DFT-PBEsol gives the band of the C-C stretch of CH3 bonded to C (mixed with the wag of CH2 bonded to C and Si; one mode per cell) at the reacting site after the step Si-H* + Si(nPr)Cl3 → Si-Si(nPr)Cl2* + HCl on (2×1)-reconstructed Si(100) surface with each dimer atom capped by a single H (1.2 nm² cell) (remark: the product may have lower forms) a harmonic vibrational wavenumber ν̃ of 1029 cm-1. r2SCAN+rVV10 gives the reaction imidazole → N2C3H3* + H* (by N-H scission) on bare W(110) (1.13 nm² cell) a Bader charge on the reacting W atom in the transition state of 0.30 e, a Bader charge on the reacting N atom in the transition state of -1.06 e and a Bader charge on the reacting H atom in the transition state of 0.07 e. RPBE//rev-vdW-DF2 predicts that CoH(PF3)4 adsorbed on Co/Si-terminated CoSi(100) (remark: the same calculation in rev-vdW-DF2 missed its lab check) has an adsorbate binding energy (negative = attractive) of 0.58 eV and an E_f (vs. Co(s), HF(g), PH3(g), H2(g)) of -4.91 eV. r2SCAN+rVV10 + transition-state theory with a kT/h prefactor gives a regular Si-Si bond near the interface of nitrided SiO2 on Si(001) (1.2 Å into the Si from interface 1, total charge 0, reaction: Si-Si + HF → Si-F + H-Si) (remark: one path at one site in one model; not checked against measurements) a log10 of the ZPE-corrected forward rate constant in s⁻¹ at 125 °C of -4.0, a log10 of the ZPE-corrected forward rate constant in s⁻¹ at 400 °C of 3.1, a log10(k_reverse [s⁻¹]) at 125 °C, incl. ZPE of -8.3 and a log10(k_reverse [s⁻¹]) at 400 °C, incl. ZPE of 0.6. DFT-HSE06 predicts that a substitutional Co impurity at the In site (Co_In) in InAl7N8 in Cm (an ordered alloy, with the pure elements as reservoirs) (remark: a hybrid suits this metal reservoir poorly; not checked against measurements) has a formation energy with the Fermi level at midgap of -0.05 eV, a most stable charge state with the Fermi level at midgap of -1 e, a defect formation energy of the +1 charge state for EF at the valence band edge of -0.37 eV, a defect formation energy of the 0 charge state for EF at the valence band edge of 0.14 eV and a defect formation energy of the -1 charge state for EF at the valence band edge of 2.23 eV. HSE06 + one-dimensional multiphonon theory predicts that a substitutional Pt impurity at the Hf site (Pt_Hf) in HfZrO4 in Pc (net spin 1 μB at charge -5 and 0 μB at charge -6) (remark: it has rearranged away from the named sites; one charge is never the lowest (negative U); an unsure charge correction; the repulsion is overstated; such values missed their lab check badly, and real capture can be far faster) has a σn (direct multiphonon, 300 K, q = -5) of 5e-23 cm², a σn (direct multiphonon, 450 K, q = -5) of 6.3e-22 cm², an electron capture coefficient Cn at 300 K by direct multiphonon capture, initial charge state -5 of 4.4e-16 cm³/s and an Ea of the electron capture cross section around 300 K, defect initially in charge state -5 of 0.17 eV. r2SCAN on r2SCAN+rVV10 geometries predicts that an F atom (bonded to Hf) of intact adsorbed HfF4 on hydroxylated (0001) surface of α-Al2O3 with a bridging OH density of 15.3 nm⁻² (coverage 0.73 per nm²) has a ground-state QTAIM charge of F of -0.69 e, a Bader charge on F in the core-hole state, including the charge of the hole of 0.05 e and a Bader electron gain ΔN of the adsorbate in response to core ionization (overestimates the transferred charge) of 0.16. ωB97X-D3(BJ) gives gaseous MgH(OMe)⁻ (doublet, anion of: hydrido(methoxo)magnesium) a Hirshfeld atomic charge of Mg of -0.10 e, a Hirshfeld (stockholder) charge of the terminal H directly attached to the central Mg of -0.32 e, a Hirshfeld charge on the methoxy ligand of -0.58 e, a Hirshfeld spin population on the Mg atom of 0.84, a Hirshfeld spin population on the terminal H atom bonded to the central Mg of 0.07 and an OCH3 group spin population (Hirshfeld) of 0.10. PBEsol + Boltzmann transport predicts that Al-terminated CsCl-type NiAl(111) roughened by a half-monolayer strip of its own atoms between two straight steps (steps about 14.0 Å apart, 114 Å² surface cell) (remark: the same calculation in r2SCAN missed its lab check on pure metals) has a diffusivity of surface scattering, 1 - p (0 if perfectly specular) of 0.769, a (ρ_film − ρ0)·t/2 for a thick film with two identical surfaces, averaged over current directions of 12.03 μΩ cm nm, a surface-induced resistivity increment times thickness, Δρs·d, per surface (thick film, step-parallel transport along [10-1]) of 9.93 μΩ cm nm and a single-surface contribution to Δρ·d in a thick film with [1-21] current transverse to the steps of 14.15 μΩ cm nm. DFT-r2SCAN gives a substitutional Ga impurity at the Ta site (Ga_Ta) in Ta3N5 in Cmcm (on the 8f site with 6 N neighbours at a mean 2.09 Å) (remark: this charge state isn't settled) a local magnetic moment on the Ga atom in charge state +1, within its PAW sphere of 0.00 μ_B. HSE06 on r2SCAN+rVV10 geometries gives polar orthorhombic (Pca21) HfO2 ((111) film at +1% biaxial strain, uniform polarization reversal with oxygen crossing the cation planes, through Pbcm) a calculated band-gap energy (at the transition state) of 5.82 eV. DFT-r2SCAN gives an O atom (bonded to 1 In and 3 Zn; 3.54 Å from the defect) at interstitial H (charge -1; as a hydroxyl; nearest metals Zn at 2.3 Å, In at 2.4 Å, Zn at 2.4 Å, Zn at 2.5 Å and Zn at 2.8 Å) in InGaZnO4 in the amorphous phase (remark: not checked against measurements; a learned potential made the glass; it may ionize in a larger cell; metals trap two of the electrons, and in HSE06 such forms are almost never as stable as charge +1; includes a lasting rearrangement of the glass; without the cell's charged background, about 0.2 eV higher per unit of positive charge; with the core hole its sign may differ) an initial-state O 1s core-level binding energy shift relative to the O average in the defect-free film of -0.20 eV and an O 1s binding energy shift in the initial-state approximation, relative to the same atom without the defect of 0.12 eV. LC-ωPBE-D3(BJ)/SMD//B3LYP-D4 gives the aqueous cleavage of the Si-Sb bond of SiH2(OH)-SbH2 (a cluster model of antimony-doped silicon) by F⁻ (3 further explicit waters, etchant at 1 mol/L, associative path) (remark: this method missed its lab check) a largest free energy barrier at 25 °C measured from the reactants or any preceding minimum of 47.4 kJ/mol and a common logarithm of the transition-state theory (TST) rate per bond per second in 1 molar etchant at 25 °C of 4.5. RPBE on rescaled PBEsol geometries gives a foreign Ru atom on the (111) crystal face of Cu in Fm-3m (unreconstructed, with the A step (close-packed, with a square microfacet), on the vicinal (557) surface with terraces 12.4 Å wide, one Ru per 7.6 Å of step, with Ru in place of a top-layer Cu atom in the terrace's middle) a magnetic moment on the Ru atom of 0.0 μ_B. optB88-vdW//r2SCAN+rVV10 gives the reaction Hf(NMe2)4 → Hf(NMe2)3* + NMe2* (Hf(NMe2)4 = tetrakis(dimethylamido)hafnium) at a full inhibitor layer of (dimethylamino)trimethylsilane (bound by SiMe3(NMe2) → SiC5H14N* + ½ H2; 2.0 per nm²) on bare Mo(110) (1.54 nm² cell) (remark: not checked against measurements; the inhibitors move aside, over an unknown barrier) an ETS − E(separated reactants) of 0.74 eV, a transition-state energy relative to the adsorbed state of 1.52 eV, a ΔETS = ETS(with inhibitor) − ETS(without inhibitor), best site on each surface of 3.50 eV and an energy change of reaction from isolated reactants to adsorbed products of 0.47 eV. DFT-HSE06 gives Cl on Se's site in Ge4Se3S in P-1 (an ordered alloy, on the 2i site with 3 Ge neighbours at a mean 2.56 Å, with the pure elements as reservoirs) (remark: not checked against measurements) a formation energy with the Fermi level at midgap of 0.04 eV, a most stable charge state with the Fermi level at midgap of 1 e, a defect formation energy of the +1 charge state for EF at the valence band edge of -0.69 eV and a defect formation energy of the -1 charge state for EF at the valence band edge of 1.85 eV.